First-principles data

Formula; Space group; System; Functional; Remark; Result
GaAl3P4; P-43m; W on Ga's site, an ordered alloy; HSE06; -; "0–0 transition energy for hole capture starting from charge state 0 1.54 eV; lattice relaxation energy for hole capture by the 0 charge state 0.12 eV; emission peak energy for radiative hole capture in charge state 0 1.43 eV; luminescence band width at room temperature for capture of a hole by the defect with charge 0 0.18 eV"
sphalerite (ZnS); -; Cu-for-Zn substitution; r2SCAN with HSE06 band edges + a polaron self-interaction correction; this method missed its lab check on levels; "E_ZPL (electron capture, initial charge 0) 1.86 eV; relaxation energy for electron capture in charge state 0 0.24 eV; mean phonon energy ħω for electron capture at q = 0 26 meV; lower bound to the Huang-Rhys S factor for electron capture at a centre in charge state 0 9.5; classical CC-diagram barrier to nonradiative electron trapping by a defect of charge 0 2.66 eV; emission FWHM at room temperature for electron capture in charge state 0 0.28 eV"
ZrHfO4; No. 4; Rh-for-Hf substitution, an ordered alloy; HSE06; -; "0–0 transition energy for hole capture starting from charge state -2 3.60 eV; lattice relaxation energy for hole capture by the -2 charge state 1.41 eV; average phonon energy ⟨ħω⟩ for hole trapping at a defect of charge -2 53 meV; lower bound on the Huang–Rhys factor S for hole capture in charge state -2 26.7; ΔE_b (classical, nonradiative hole capture, q = -2) 0.85 eV; emission peak energy for radiative hole capture in charge state -2 2.19 eV"
MgZnSe2; P-4m2; Ag on Zn's site, an ordered alloy; DD-RSH-CAM; "a lower state may be missing; this method missed its lab check on levels"; "E_ZPL (electron capture, initial charge 0) 2.77 eV; relaxation energy for electron capture in charge state 0 0.26 eV; mean phonon energy ħω for electron capture at q = 0 31 meV; lower bound to the Huang-Rhys S factor for electron capture at a centre in charge state 0 8.5; classical CC-diagram barrier to nonradiative electron trapping by a defect of charge 0 5.95 eV; emission peak energy for radiative electron capture in charge state 0 2.51 eV"